{"compound": "Mg4S3Te", "space_group": "P3m1", "method": "GGA-PBEsol", "remark": "without LO-TO splitting", "top optical phonon [cm⁻¹]": 387}
{"compound": "ordered Cd0.5Hg0.5CaS2", "space_group": "P3m1", "method": "MACE-MPA-0 (machine-learned potential)", "remark": "without LO-TO splitting", "top optical phonon [cm⁻¹]": 298}
{"compound": "CuIr", "space_group": "R-3m", "system": "started as C2/m", "method": "PET-OMat-S (machine-learned potential)", "energy of formation [eV per atom]": 0.09}
{"compound": "ordered Ga0.25Al0.75P0.5As0.5", "space_group": "R3m", "method": "GGA-PBEsol", "energy of formation [eV per atom]": -0.46}